Q: What does r2SCAN meta-GGA give for CrCuAl(110) surface (space group P4/nmm, No. 129) (8.3 Å thick film)?
A: The E_vac − EF is 4.92 eV.

Task: estimate the DFT-LDA result for the (001) surface of MgBi2 (space group C2/m) (8.6 Å film).
Answer: E_vac − EF 4.58 eV

Q: What does HSE06 hybrid DFT give for Sc4SiPS2(100) surface (space group I-4m2, No. 119) (10.5 Å thick film)?
A: The E_vac − EF is 3.53 eV.

Task: estimate the HSE06 hybrid DFT result for ordered TiIn0.5Ga0.5(110) surface (space group P4/mmm, No. 123) (6.1 Å thick film).
Answer: E_vac − EF 4.19 eV

Task: estimate the DFT-LDA result for V2Sn(101) surface (space group I4/mmm, No. 139) (9.1 Å thick film) (remark: doubtful: the result may owe much to the strain of another method's geometry).
Answer: E_vac − EF 3.67 eV

Task: estimate the DFT (PBEsol) result for ZrRh8Sb2(001) surface (space group Immm, No. 71) (18.2 Å thick film).
Answer: E_vac − EF 4.87 eV

Q: What does r2SCAN+rVV10 give for D022 NbAl3(100) surface (9.6 Å thick film)?
A: The E_vac − EF is 4.45 eV.

Task: estimate the TM result for the (100) surface of Au4Cu (space group I4/m) (12.8 Å film).
Answer: E_vac − EF 4.92 eV

Q: What does DFT (PBEsol) give for the (010) surface of ZrTaC2 (space group Pmmn) (6.8 Å film)?
A: The E_vac − EF is 3.50 eV.

Task: estimate the DFT (PBEsol) result for the (101) surface of LaCoSb2 (space group P4/nmm) (4.0 Å film).
Answer: E_vac − EF 4.23 eV

Q: What does HSE06 hybrid DFT give for TiVInC(11-20) surface (space group P63mc, No. 186) (7.6 Å thick film)?
A: The E_vac − EF is 3.55 eV.

Task: estimate the DFT-LDA result for ZrTi2C3(110) surface (space group I4/mmm, No. 139) (8.9 Å thick film).
Answer: E_vac − EF 4.51 eV

Task: estimate the HSEsol result for the (100) surface of LaAg3Al (space group I4mm) (4.3 Å film).
Answer: E_vac − EF 3.72 eV

Q: What does DFT (PBEsol) give for the (100) surface of V5Pd (space group C2/m) (8.9 Å film)?
A: The E_vac − EF is 4.01 eV.

Task: estimate the HISS+SOC result for SrMg2PtGa(100) surface (space group I4mm, No. 107) (6.6 Å thick film).
Answer: E_vac − EF 3.34 eV

Task: estimate the r2SCAN meta-GGA result for W2Si(010) surface (space group Fddd, No. 70) (8.4 Å thick film).
Answer: E_vac − EF 4.29 eV

Q: What does DFT (PBEsol) give for TiTa2NbC4(110) surface (space group P4mm, No. 99) (8.8 Å thick film) (remark: doubtful)?
A: The E_vac − EF is 3.66 eV.

Task: estimate the HISS result for Mn2FeB2(101) surface (space group P4/mbm, No. 127) (7.7 Å thick film) (remark: doubtful).
Answer: E_vac − EF 4.08 eV

Q: What does r2SCAN+rVV10 give for V3Ru2(110) surface (space group P4/mmm, No. 123) (4.2 Å thick film)?
A: The E_vac − EF is 4.75 eV.

Task: estimate the AM05 result for BaAu3Ge(100) surface (space group I4mm, No. 107) (9.5 Å thick film).
Answer: E_vac − EF 3.28 eV

Task: estimate the DFT (PBEsol) result for a sheet of Hf3ZrTiSe9Cl (middle pair).
Answer: E_vac − EF 4.98 eV

Task: estimate the r2SCAN+SOC result for Ir3Ga2Al(101) surface (space group P4/mmm, No. 123) (8.6 Å thick film).
Answer: E_vac − EF 4.26 eV

Q: What does DFT (PBEsol) give for MgRuAs(10-10) surface (space group P-62m, No. 189) (17.3 Å thick film)?
A: The E_vac − EF is 4.22 eV.

Task: estimate the rev-vdW-DF2 result for a sheet of CaC12 (space group P6/mmm) (3 layers).
Answer: E_vac − EF 3.78 eV

Q: What does HSE06 hybrid DFT give for MnGaSi(001) surface (space group I4/mmm, No. 139) (9.2 Å thick film)?
A: The E_vac − EF is 3.41 eV.

Q: What does HSE06 hybrid DFT give for the (010) surface of Sc6Au5Ag (space group Cmmm) (7.2 Å film)?
A: The E_vac − EF is 3.61 eV.

Task: estimate the r2SCAN+SOC result for the (10-10) surface of IrGa2 (space group P-62m) (18.4 Å film).
Answer: E_vac − EF 4.81 eV

Task: estimate the r2SCAN+rVV10 result for a sheet of SbVS4 (space group C2/m) (1 layer).
Answer: E_vac − EF 6.22 eV

Q: What does WC give for Pd3AgTe(010) surface (space group P21/m, No. 11) (4.7 Å thick film)?
A: The E_vac − EF is 4.44 eV.

Q: What does HSE06 hybrid DFT give for Hf2ZrC2N(11-20) surface (space group P-3m1, No. 164) (4.9 Å thick film)?
A: The E_vac − EF is 3.39 eV.

Task: estimate the BEEF-vdW result for RuIrCo3(010) surface (space group Imm2, No. 44) (7.1 Å thick film).
Answer: E_vac − EF 5.09 eV

Q: What does LDA+U give for the (001) surface of SrCuO4 (space group P-1) (6.1 Å film)?
A: The E_vac − EF is 4.94 eV.